r2SCAN predicts that GaAl₂P₃(101̄0) surface in P31m (t_film = 17.3 Å) has an electron affinity of 3.77 eV. PBEsol predicts that Y₄ScAu₅(110) surface in P4/mmm (t_film = 9.9 Å) has a work function of 3.41 eV. PBEsol predicts that the neutral zirconium vacancy in Zr₂AgS₄ in I4₁/amd (28 atoms per supercell) has a density of states within about 0.4 eV of the Fermi level of 0.098 states/eV per atom. r2SCAN gives rubidium at the potassium position (8-fold site) in K₂As₃ in Fmmm (sublattice concentration 1/12) a lattice constant a of 8.757 Å, a lattice constant b of 9.846 Å, a lattice constant c of 14.98 Å, a mean distance from the doped site to its 8 nearest neighbours of 3.582 Å and a change in volume per atom of 1.145 %. optB88-vdW predicts that the (001) surface of SrHN in Cmcm (16.3 Å film) (remark: doubtful: it includes the strain energy of another functional's geometry) has a surface energy of 0.47 J/m2. r2SCAN+D3(BJ) predicts that indium at the tin position in Cs₂SnHgBr₆ in Fm3̄m (sublattice concentration 1/4) has a theoretical gap between filled and empty levels of 0.000 eV. BLYP predicts that ZrNi₄Cu in F4̄3m has a density of states within about 0.4 eV of the Fermi level of 0.686 states/eV per atom. PBEsol gives titanium at the molybdenum position in D019 MoCo₃ (sublattice concentration 1/6) a density of states within about 0.4 eV of the Fermi level of 0.936 states/eV per atom, a spin polarisation near the Fermi level of -0.53 % and a largest spin moment on one atom of 0.070 μB. r2SCAN predicts that the neutral titanium vacancy in ScTi₃ in P6₃/mmc (24 atoms per supercell) has a mean outward shift of the defect site's first shell of neighbours of 0.018 Å and a largest shift of a host atom of 0.216 Å. r2SCAN predicts that BaSr₂RuSb₂O₆ in P3m1 has a formation energy of -1.90 eV/atom. PBEsol predicts that N substituting for C (site 4 of 4) in Ta2TiC3 in P-3m1 (1 in 24) has a density of states within about 0.4 eV of the Fermi level of 0.290 states/eV per atom. r2SCAN+rVV10 predicts that rhenium at the manganese position in Ca₃Mn₂O₇ in Cmc2₁ (sublattice concentration 1/8) (remark: not the ground state; doubtful) has a substitution energy of 1.22 eV.